DFT results

| crystal | symmetry | method | highest polar longitudinal frequency [cm-1] |
|---|---|---|---|
| RbBS<sub>2</sub> | R-3c | r²SCAN and r²SCAN+rVV10 | 927 |